Calculated properties

[r²SCAN] HfRe2 [P63/mmc]: cell volume per atom = 17.1 Å3/atom
[PBE] LaFeSi [No. 129], -1% [110] uniaxial strain: near-Fermi-level density of states (DOS, window half-width ≈ 0.2 eV) = 0.963 states/eV per atom, energy relative to the unstrained structure = 1.151 meV per atom, uniaxial stress (tension positive) = -1.695 GPa
[PBE] Ti2GaC MAX phase [No. 194], +3.6% shear deformation between [0001] and [11-20]: near-Fermi-level density of states (DOS, window half-width ≈ 0.2 eV) = 0.346 states/eV per atom, energy relative to the unstrained structure = 5.783 meV per atom, shear component of the stress tensor = 3.688 GPa
[PET-OMAD-S (machine-learned potential)] YScAlN3 [No. 12]: cell volume per atom = 11.5 Å3/atom